Formula & Case & Functional & Remark & Result \\
\hline
clean p(2×2) Ge(100) with tilted (buckled) surface dimers and adsorbed CH$_{4}$ & molecularly adsorbed at 0.78 per nm² & RPA+rSE@PBEsol//r²SCAN+rVV10 & this method missed its lab check & binding energy to the surface (negative if bound) -0.16 eV \\
solid Al(C2H6Te)Br3 (C2H6Te has SMILES C[Te]C) & molecular crystal, space group Pbcm, 4 formula units per primitive cell & rev-vdW-DF2 & - & d$_{avg}$(Al–Br) 2.315 angstrom; d$_{avg}$(Al–Te) 2.718 angstrom; closest intermolecular Br···H contact 2.95 angstrom; closest intermolecular Br···C contact 3.62 angstrom; closest intermolecular C···C contact 3.58 angstrom; closest intermolecular Te···Al contact 4.16 angstrom \\
CH3CH(CH)NCHCNC(CH2)CH2 adsorbed on Ni(111) & - & RPBE//rev-vdW-DF2 & the same calculation in rev-vdW-DF2 missed its lab check & energy of formation from CH$_{4}$(g), NH$_{3}$(g) and H$_{2}$(g) 12.45 eV \\
H-decorated O vacancy near the interface of amorphous HfO$_{2}$ on amorphous InGa$_{3}$Zn$_{2}$O$_{8}$ & d$_{int}$ = 0.2 Å (in a-HfO$_{2}$, from interface #1) & DFT (r2SCAN) & one site in one model; shallow levels aren't counted; the passivant doesn't stay bonded at the defect; its depth differs with its charge & lowest-formation-energy charge state across the whole amorphous InGa$_{3}$Zn$_{2}$O$_{8}$ band gap 3 e \\
polar Pca2₁ HfO$_{2}$ containing La on 12.5% of cation sites together with compensating O-site vacancies on 3.12% of O sites & fully relaxed Hf$_{28}$La$_{4}$O$_{62}$ supercell, one special quasi-random structure & hybrid DFT (HSE06) & the polar phase is strongly distorted & ε$_{r}$^S (static, mean) 24.2; ε$_{aa}$(0) at fixed strain, a being the long axis 22.0; static dielectric constant along b at fixed strain 23.8; static dielectric constant parallel to the polarization axis c at constant strain 26.8 \\
gaseous CuCl(C2Me2) & C2Me2: 2-butyne & PBE0-D3(BJ) & - & dipole moment of the molecule, μ 6.98 D; orbital energy of the HOMO -6.88 eV; computed ε$_{LUMO}$ − ε$_{HOMO}$ 5.85 eV; zero-point vibrational energy (ZPVE) 228.5 kJ/mol; standard molar entropy at 298 K 386 J/(mol K); harmonic ν̃ of the most intense IR band 1467 cm-1 \\
gaseous ZrI2 & name: zirconium diiodide & B2GP-PLYP-D3(BJ)//ωB97X-D3(BJ) & not checked against measurements; a ground state's spin is unsure & adiabatic electron affinity (EA_a) 1.59 eV \\
amorphous SiO2 with 4.1 OH per nm² & band of the O-H stretch of hydrogen-bonded OH bonded to Si (the 2nd highest in wavenumber of 3 such; one mode per cell) at the reacting site after the step O-H* + SiMe3(NMe2) → O-SiMe2(NMe2)* + CH4, 1.5 nm² cell & r²SCAN+rVV10 & such values missed their lab check in r2SCAN+rVV10; one small patch, and a learned potential made the glass; noisy force constants; the product may have lower forms; rough for a hydrogen-bonded group & anharmonic vibrational frequency in the Morse approximation 3090 cm-1 \\